DFT results

According to BEEF-vdW on rescaled rev-vdW-DF2 geometries, the CoAl(110) slab with one Zn atom substituted at the Co site 2.1 Å below its Al/Co-terminated surface (remark: the same calculation in rev-vdW-DF2 missed its lab check on pure metals) has a substitution energy ΔE_sub (Zn source: solid Zn, Co sink: bulk ferromagnetic Co) of 1.13 eV and an impurity segregation energy, E(this site) − E(same site type 4.1 Å deep) of -0.61 eV.
At the RPBE level, Pt adatom on bare TiN(111), Ti-terminated (unreacted with the surface) (remark: the same calculation in r2SCAN+rVV10 missed its lab check; the slab's magnetism may be an artefact) shows an E_bind vs. free atom (> 0 if bound) of 6.17 eV.
At the r2SCAN+rVV10 level, Mg dopant on the Ti sublattice at the (100)-plane 180° domain wall in tetragonal PbTiO₃ (with a and b clamped to SrTiO3, charge -2, defect at (0.5, 0.5, 0.5) of the non-polar parent's cell, one defect per 65 Å² of wall) (remark: not checked against measurements; uncorrected for its images' field, which can attract the wall) shows an E_bind (defect–wall, positive when attractive) of 0.186 eV and a defect energy offset between the two domains, magnitude of 0.001 eV.
According to ωB97X-D3(BJ), gaseous SiEtF3 (name: ethyltrifluorosilane) has a Si Hirshfeld charge of 0.58 e, a total Hirshfeld charge of the C₂H₅ ligand of -0.02 e and a Hirshfeld charge per F atom of -0.19 e.
At the RPBE level, Cl substituting for Al at the coincidence interface of RuAl(110) with Si-terminated 3C-SiC(111) (one solute atom per 1.64 nm², matched at 13:20 surface cells, rotated by 16.1°, SiC strained by 0.8% and -1.3%) (remark: not checked against measurements; an idealized interface, with no sites tried inside the SiC) shows a solute segregation energy to the energetically preferred site from a substitutional site in bulk RuAl (negative if bound) of -2.33 eV.
At the ωB97X-D3(BJ) level, gaseous Ca(O2CH)⁺ (singlet, cation of: (formato)calcium) shows a ZPE of 0.645 eV, a lowest harmonic frequency of 244 cm-1 and a highest vibrational frequency in the harmonic approximation of 3126 cm-1.
At the r2SCAN on r2SCAN+rVV10 geometries level, the reaction Si-N + H2S → Si-SH + H-N of one molecule with one Si-N bond in amorphous SiCN:H with a hydrogen content of 39 at.% (simulation cell Si₃₆N₂₂C₂₈H₅₄) (at one 1.71 Å bond picked for a low transition state, with the attacked Si bonded to 4 N, and the leaving N to 1 H and 2 Si at angles of 112° and 127° to the bond) (remark: not checked against measurements; the glass is a bond-switching model) shows an energy of the pre-reaction complex relative to the gas-phase molecule and the bare glass of -0.10 eV.
At the RPBE on r2SCAN geometries level, amorphous Ta₄N₅ with one added Au atom (relaxed from the largest voids, mean over sites) (remark: not checked against measurements; a learned potential made the glass; the glass settled further at some sites) shows a solution energy with respect to elemental bulk Au of 1.13 eV.
According to TASK on r2SCAN geometries, Si3Ge (P-4m2) with Ga on 4.17% of the Si sites (1.5×10²¹ cm⁻³) (ordered alloy, periodic array of neutral dopants, site beside 2 Si and 2 Ge, at the undoped r2SCAN lattice, site symmetry mm2, no spin-orbit coupling) (remark: the same calculation in HSE06 missed its lab check; another form is close in energy, and other methods may prefer it) has a hole Drude effective mass of 0.340 mₑ and a bare free-carrier plasmon energy of 2.47 eV.
At the HSE06 level, B on Si's site next to interstitial Co in diamond cubic Si [Fd-3m] (charge 0, spin 1, about C3v symmetry, nucleus: Si with 4 Si at 2.36 to 2.41 Å and 1 Co at 2.44 Å, 2.44 Å from the atom with the most spin, mean of 3 alike) shows a net spin within the atom's Voronoi cell of 0.032 electrons, a local s-channel spin population (PAW-sphere projection) of 0.002 electrons, an atomic p spin population ρp (PAW sphere) of 0.019 electrons and a Nd↑ − Nd↓ in the atom's PAW sphere of -0.003 electrons.
According to RPBE, the jump of one host Ru atom into a neighboring Ru vacancy in Ru [P63/mmc] (2.64 Å jump with fractional vector 0.33, 0.67, 0.5) (remark: not checked against measurements) has a migration barrier of 2.18 eV.
According to r2SCAN ΔSCF, a Zn atom (neighbours O at 2.02, 2.10, 2.15 and 2.27 Å; H at 1.69 Å; nearest metal In at 3.01 Å; 1.69 Å from the defect) at an O vacancy holding two H (charge 0; as two H on metals; the missing O was bonded to 1 In and 3 Zn; nearest metals Zn at 1.8 Å, In at 2.1 Å, Zn at 2.1 Å, Zn at 2.6 Å and Zn at 3.5 Å) in amorphous In-Ga-Zn oxide (In:Ga:Zn = 1:1:2) (remark: not checked against measurements; a learned potential made the glass) has a Zn 2p core-level binding energy shift relative to the Zn average in the defect-free film of 0.29 eV.
According to r2SCAN+rVV10, an F atom (bonded to S; one of 5 alike) of intact adsorbed SF6 on clean α-Al₂O₃(0001) slab (coverage 0.73 per nm²) has a F–S bond length of 1.57 Å and a vertical offset Δz from the highest non-H atom of the pre-adsorption surface of 4.1 Å.
At the r2SCAN level, a Zn atom (bonded to 3 O and 1 H; to 4 O without the defect; 1.76 Å from the defect) at an O vacancy holding one H (charge -1; as H on metal; the missing O was bonded to 1 In, 1 Ga and 2 Zn; nearest metals Zn at 1.8 Å, In at 2.0 Å, Ga at 2.2 Å, Zn at 2.3 Å and In at 3.4 Å) in a-InGaZnO₄ (cooling rate 270 K/ps) (remark: such values missed their lab check; a learned potential made the glass; it may ionize in a larger cell; metals trap two of the electrons, and in HSE06 such forms are almost never as stable as charge +1; includes a lasting rearrangement of the glass) shows a C_Q (e²qQ/h) of ⁶⁷Zn of 18.7 MHz and a quadrupolar asymmetry parameter ηQ of 0.39.
At the LDA level, wurtzite AlN doped with 8.33% In on the cation sites ((0001) film at -1% biaxial strain, one quasi-random Al44In4N48 cell) (remark: not checked against measurements) shows a lattice constant a of 3.090 Å and a unit-cell parameter c of 5.039 Å.
At the LDA level, Pca2₁ Hf₀.₅Zr₀.₅O₂ with 6.25% Si on the cation sites (clamped to the polar phase's (111) plane at -2% biaxial strain, in its own lowest orientation, one quasi-random Hf15Zr15Si2O64 cell) (remark: not checked against measurements) shows a ΔE relative to the polar Pca2_1 film of 0.0 meV per formula unit.